1. 4H-SiC (space group No. 186), Ni incorporated on the C sublattice, 4H polytype, quasi-cubic (k) C site, charge +2, Ni relaxed off the site, like an interstitial beside a vacancy, no free-carrier scattering, 1e20 defects/cm³, averaged over directions: r2SCAN + T-matrix and Boltzmann transport (remark: this method missed its lab check on dopants that give free carriers) phonon thermal conductivity at 300 K with the defect's mass mismatch but unchanged force constants 229 W m-1 K-1
2. wurtzite ZnO, F incorporated on the O sublattice, charge +1, no free-carrier scattering, 1e20 defects/cm³: r2SCAN + T-matrix and Boltzmann transport (remark: this method missed its lab check on dopants that give free carriers; the defect's scattering is probably a little low) in-plane (⊥ c) lattice thermal conductivity at 300 K 39.1 W m-1 K-1, κ_ph(300 K) along c 42.1 W m-1 K-1
3. wurtzite GaN, F incorporated on the N sublattice, charge +2, no free-carrier scattering, 1e20 defects/cm³, averaged over directions: r2SCAN + T-matrix and Boltzmann transport (remark: this method missed its lab check on dopants that give free carriers) phonon thermal conductivity at 300 K with the defect's mass mismatch but unchanged force constants 239 W m-1 K-1
4. diamond cubic Si (space group Fd-3m), interstitial H, charge +1, no free-carrier scattering, 1e20 defects/cm³: PBEsol (partly with r2SCAN force constants) + T-matrix and Boltzmann transport (remark: the same calculation in r2SCAN missed its lab check on dopants that give free carriers; rough, as an atom is too loosely held to be harmonic; rough, as it relaxed to another structure than r2SCAN's; that move may be an artifact of one k-point; rough, as its distortion may be an artifact of one k-point) lattice thermal conductivity κ_L at 300 K with the defect modeled as a massless force-constant perturbation 94.0 W m-1 K-1